| Formula | Space group | Method | Remark | net magnetization [Bohr magnetons per atom] |
|---|---|---|---|---|
| orthorhombic Cu4Cd4MnFe3Sn4O20 | Pmm2, No. 25 | r2SCAN+U | - | 0.00 |
| TiTa2V2C4As | P63/mmc | DFT-PBEsol | - | 0.00 |
| W2FePd | P4/mmm | DFT-r2SCAN | - | 0.00 |
| CrB-type YGe | Cmcm, No. 63 | DFT-r2SCAN | - | 0.00 |
| Hf2MoO7 | P21/c | r2SCAN+rVV10 | - | 0.00 |
| Cu5AgP2 | P4mm | r2SCAN+rVV10 | - | 0.00 |
| rhombohedral CaVO2 | R-3m, No. 166 | DFT-r2SCAN | - | 0.00 |
| monoclinic Ni3V2O6 | C2/m, No. 12 | DFT-r2SCAN | - | 0.00 |
| tetragonal Cr4TcMn5H10 | P4/mmm, No. 123 | DFT-r2SCAN | - | 0.00 |
| Zr11P4S24 | C2/m | r2SCAN+rVV10 | - | 0.00 |
| monoclinic Rh(BF4)F2 | C2/m, No. 12 | DFT-r2SCAN | - | 0.00 |
| hexagonal BaOsO3 | P63/mmc, No. 194 | DFT-PBEsol | - | 0.00 |
| orthorhombic Ca3RuCu2 | Cmcm, No. 63 | DFT-r2SCAN | - | 0.00 |
| TaFePt2 | I4/mmm | DFT-r2SCAN | - | 0.66 |
| monoclinic Li3CaTeI3 | Pm, No. 6 | DFT-r2SCAN | - | 0.00 |
| trigonal InTaN | P-3m1, No. 164 | DFT-r2SCAN | - | 0.00 |
| rhombohedral Fe2Co2Ge | R-3m, No. 166 | DFT-r2SCAN | - | 1.72 |
| tetragonal CrCoGa4 | P4/mmm, No. 123 | DFT-r2SCAN | - | 0.00 |
| triclinic CrWF7 | P-1, No. 2 | r2SCAN+U+rVV10 | the magnetic order is undecided | 0.44 |
| hexagonal YFe3Co2 | P6/mmm, No. 191 | r2SCAN+rVV10 | - | 1.80 |
| triclinic AuGe2BO6 | P-1, No. 2 | DFT-r2SCAN | - | 0.00 |
| orthorhombic ordered In0.5Ga0.5O | Pbca, No. 61 | DFT-r2SCAN | - | 0.00 |
| monoclinic MnSnVO6 | P21, No. 4 | r2SCAN+U+rVV10 | the magnetic order is undecided | 0.11 |
| orthorhombic Fe2TiSi | Cmcm, No. 63 | DFT-r2SCAN | - | 0.00 |
| orthorhombic InRuO4 | P21212, No. 18 | DFT-r2SCAN | - | 0.00 |
| monoclinic LaTaCuSi | C2/m, No. 12 | DFT-r2SCAN | the magnetic order is undecided | 0.01 |
| In4Pa2O11 | P2 | DFT-r2SCAN | - | 0.00 |
| orthorhombic K3AlSb2 | Ibam, No. 72 | r2SCAN+rVV10 | - | 0.00 |
| tetragonal V4MnFe2 | P4/mmm, No. 123 | DFT-r2SCAN | - | 0.00 |
| orthorhombic AgAuSe | Cmme, No. 67 | DFT-r2SCAN | - | 0.00 |
| RuWO5 | P-1 | r2SCAN+rVV10 | - | 0.00 |
| monoclinic V2SiSe5 | P21/m, No. 11 | DFT-r2SCAN | - | 0.50 |